| formula | case | method | remark | result |
|---|---|---|---|---|
| reaction Ru(PhEt)(chd)* → Ru(cyclo[CH2CHCHCHCHCH])(PhEt)* + H* on Ru(0001) precovered with 5.0 H per nm² | 1.59 nm² cell, PhEt: ethylbenzene, chd: 1,3-cyclohexadiene | harmonic transition-state theory on rev-vdW-DF2 | this method missed its lab check on clean surfaces' barriers; the search may have missed a lower arrangement of the layer; may be too fast, as any rise to the separated fragments isn't counted | log10 k_fwd (s⁻¹) at 200 °C 1.5; log10 k_fwd (s⁻¹) at 300 °C 3.5; log10 k_fwd (s⁻¹) at 400 °C 4.9 |
| the reaction MoO2Br2* + Zn* → MoO2Br* + ZnBr* on Mo(110) | - | harmonic transition-state theory on RPBE//rev-vdW-DF2 | only an estimate, as no saddle converged | log10 of the site-normalized forward rate constant in s⁻¹ at unit coverages, 200 °C 0.1; log10 of the site-normalized forward rate constant in s⁻¹ at unit coverages, 300 °C 2.4; log10 of the site-normalized forward rate constant in s⁻¹ at unit coverages, 400 °C 4.0; base-10 logarithm of the per-site reverse rate constant in s⁻¹ at 300 °C and unit coverages 3.8 |
| the reaction CNH* → CN* + H* on Rh(111) | - | harmonic transition-state theory on optB88-vdW//rev-vdW-DF2 | the same calculation in rev-vdW-DF2 missed its lab check on barriers | log10 k_fwd (s⁻¹) at 200 °C 2.9; log10 k_fwd (s⁻¹) at 300 °C 4.7; log10 k_fwd (s⁻¹) at 400 °C 6.0; base-10 logarithm of the per-site reverse rate constant in s⁻¹ at 300 °C and unit coverages 6.5 |
| the reaction SiBrI3* → SiI3* + Br* on Si-terminated NbSi2(10-12) | - | harmonic transition-state theory on r2SCAN+rVV10//rev-vdW-DF2 | the same calculation in rev-vdW-DF2 missed its lab check on barriers; the path may rise further; it probably has a faster way to split; only an estimate, as no saddle converged; further bonds break past the saddle | log10 k_fwd (s⁻¹) at 200 °C 10.5; log10 k_fwd (s⁻¹) at 300 °C 10.8; log10 k_fwd (s⁻¹) at 400 °C 11.0; base-10 logarithm of the per-site reverse rate constant in s⁻¹ at 300 °C and unit coverages -3.0; log10 of the reactive sticking probability at 300 °C -0.2 |
| cleavage of hydrogen from surface-bound SiHOH, with SiOH and H both staying adsorbed, on tetragonal WSi2(112) terminated by silicon | - | harmonic transition-state theory on optB88-vdW//rev-vdW-DF2 | the same calculation in rev-vdW-DF2 missed its lab check on barriers; the barrier may be too low, as DFT didn't follow the whole path | log10 k_fwd (s⁻¹) at 200 °C 6.2; log10 k_fwd (s⁻¹) at 300 °C 7.4; log10 k_fwd (s⁻¹) at 400 °C 8.2; base-10 logarithm of the per-site reverse rate constant in s⁻¹ at 300 °C and unit coverages 6.7 |
| the reaction CH2CC* → CHCC* + H* on Ni-terminated δ-Ni2Si(100) (axes b < a < c) | - | harmonic transition-state theory on r2SCAN+rVV10//rev-vdW-DF2 | the same calculation in rev-vdW-DF2 missed its lab check on barriers | log10 k_fwd (s⁻¹) at 200 °C 4.0; log10 k_fwd (s⁻¹) at 300 °C 5.6; log10 k_fwd (s⁻¹) at 400 °C 6.7; base-10 logarithm of the per-site reverse rate constant in s⁻¹ at 300 °C and unit coverages 7.2 |
| splitting of surface-bound Al(CH3CH(CH2)CH3) into Al and CH3CH(CH2)CH3 adsorbates on a RuAl(100) slab terminated by a layer of aluminum | - | harmonic transition-state theory on rev-vdW-DF2 | this method missed its lab check on barriers | log10 k_fwd (s⁻¹) at 200 °C 11.2; log10 k_fwd (s⁻¹) at 300 °C 11.4; log10 k_fwd (s⁻¹) at 400 °C 11.6; base-10 logarithm of the per-site reverse rate constant in s⁻¹ at 300 °C and unit coverages 9.0 |
| SiH3* dissociation to SiH2* + H* over the Ru/Si-terminated CsCl-type RuSi(110) slab | - | harmonic transition-state theory on optB88-vdW//rev-vdW-DF2 | the same calculation in rev-vdW-DF2 missed its lab check on barriers | log10 k_fwd (s⁻¹) at 200 °C 7.5; log10 k_fwd (s⁻¹) at 300 °C 8.6; log10 k_fwd (s⁻¹) at 400 °C 9.4; base-10 logarithm of the per-site reverse rate constant in s⁻¹ at 300 °C and unit coverages 10.4 |
| the reaction CCN* → C2* + N* on Si-terminated MnP-type RhSi(011) (axes b < a < c) | - | harmonic transition-state theory on r2SCAN+rVV10//rev-vdW-DF2 | the same calculation in rev-vdW-DF2 missed its lab check on barriers | log10 k_fwd (s⁻¹) at 200 °C -14.3; log10 k_fwd (s⁻¹) at 300 °C -9.6; log10 k_fwd (s⁻¹) at 400 °C -6.2; base-10 logarithm of the per-site reverse rate constant in s⁻¹ at 300 °C and unit coverages 0.9 |
| reaction Pt(PF3)3* → Pt(PF3)2* + PF3* on Si-terminated PtSi(011) (axes b < a < c) | - | harmonic transition-state theory on RPBE//rev-vdW-DF2 | - | log10 k_fwd (s⁻¹) at 200 °C 9.9; log10 k_fwd (s⁻¹) at 300 °C 10.5; log10 k_fwd (s⁻¹) at 400 °C 11.0; base-10 logarithm of the per-site reverse rate constant in s⁻¹ at 300 °C and unit coverages 9.3 |
| dissociation of adsorbed Ta(NH2)(HI)I3 to adsorbed Ta(NH2)I3 and HI on N-terminated ε-TaN(10-11) | - | harmonic transition-state theory on optB88-vdW//rev-vdW-DF2 | the same calculation in rev-vdW-DF2 missed its lab check on barriers; further bonds break past the saddle | log10 k_fwd (s⁻¹) at 200 °C 10.5; log10 k_fwd (s⁻¹) at 300 °C 10.8; log10 k_fwd (s⁻¹) at 400 °C 11.1; base-10 logarithm of the per-site reverse rate constant in s⁻¹ at 300 °C and unit coverages 0.8 |
| reaction SiI2(a) → SiI(a) + I(a) on IrSi(011), Si termination, b < a < c axis convention | - | harmonic transition-state theory on optB88-vdW//rev-vdW-DF2 | the same calculation in rev-vdW-DF2 missed its lab check on barriers | log10 k_fwd (s⁻¹) at 200 °C 9.5; log10 k_fwd (s⁻¹) at 300 °C 10.1; log10 k_fwd (s⁻¹) at 400 °C 10.5; log10 of the reactive sticking probability at 300 °C 0.0 |